{"compound": "orthorhombic La3Pd4Si4", "space_group": "Immm", "method": "DFT-r2SCAN", "Fermi velocity (RMS average) [10⁵ m/s]": 3.63}
{"compound": "WMnP", "space_group": "Pnma", "method": "DFT-r2SCAN", "Fermi velocity (RMS average) [10⁵ m/s]": 2.95}
{"compound": "BaAg2Sb2", "space_group": "P4/nmm", "method": "DFT-r2SCAN", "Fermi velocity (RMS average) [10⁵ m/s]": 7.27, "intermediate-to-minimum plasma frequency ratio": 2.5}
{"compound": "cubic LiNi2Si", "space_group": "Fm-3m", "method": "DFT-r2SCAN", "Fermi velocity (RMS average) [10⁵ m/s]": 5.95}
{"compound": "tetragonal Fe2LaP2", "space_group": "I4/mmm", "method": "DFT-r2SCAN", "Fermi velocity (RMS average) [10⁵ m/s]": 2.46, "difference in squared plasma frequency (majority spin minus minority spin) [eV²]": 0.0}
{"compound": "orthorhombic IrY2", "space_group": "Pbcm", "method": "DFT-r2SCAN", "Fermi velocity (RMS average) [10⁵ m/s]": 2.58}
{"compound": "Lu3Ni4Ir2B3", "space_group": "C222", "method": "DFT-r2SCAN", "Fermi velocity (RMS average) [10⁵ m/s]": 2.53}
{"compound": "trigonal RhSn4", "space_group": "P3121", "method": "DFT-r2SCAN", "Fermi velocity (RMS average) [10⁵ m/s]": 3.55}
{"compound": "orthorhombic FeIr4Rh", "space_group": "Pmmm", "method": "DFT-r2SCAN", "Fermi velocity (RMS average) [10⁵ m/s]": 4.52}
{"compound": "Pt5P2", "space_group": "C2/c", "method": "DFT-r2SCAN", "Fermi velocity (RMS average) [10⁵ m/s]": 4.24}
{"compound": "V2Mn3Si2", "space_group": "Immm", "method": "DFT-r2SCAN", "Fermi velocity (RMS average) [10⁵ m/s]": 3.12, "difference in squared plasma frequency (majority spin minus minority spin) [eV²]": 1.1}
{"compound": "orthorhombic HfNiSb", "space_group": "Pnma", "method": "DFT-r2SCAN", "Fermi velocity (RMS average) [10⁵ m/s]": 3.54}
{"compound": "monoclinic CFe2Ge2Lu2", "space_group": "C2/m", "method": "DFT-r2SCAN", "Fermi velocity (RMS average) [10⁵ m/s]": 2.66}
{"compound": "tetragonal AlTi2", "space_group": "I4/mmm", "method": "DFT-r2SCAN", "Fermi velocity (RMS average) [10⁵ m/s]": 4.05, "largest plasma frequency divided by the smallest": 2.54}
{"compound": "tetragonal C2CoSc", "space_group": "P4/nmm", "method": "DFT-r2SCAN", "Fermi velocity (RMS average) [10⁵ m/s]": 5.16}
{"compound": "tetragonal Fe2V", "space_group": "I4/mmm", "method": "DFT-r2SCAN", "Fermi velocity (RMS average) [10⁵ m/s]": 4.95, "difference in squared plasma frequency (majority spin minus minority spin) [eV²]": 3.1}